We ran r2SCAN+rVV10 on an O dangling bond (backed by two Hf) with added H near the interface of amorphous HfO2 on monolayer WS2 (1.5 Å into the amorphous HfO2 from interface 2) (remark: one site in one model; a lower structure may be missing; not checked against measurements) and found that its binding energy (positive if bound) relative to interstitial H 5.6 Å into the amorphous HfO2 (Fermi level at the VBM of monolayer WS2) is 0.63 eV, its binding energy (positive if bound) relative to interstitial H 5.6 Å into the amorphous HfO2 (Fermi level at mid-gap of monolayer WS2) is 0.63 eV and its binding energy (positive if bound) relative to interstitial H 5.6 Å into the amorphous HfO2 (Fermi level at the CBM of monolayer WS2) is 0.63 eV.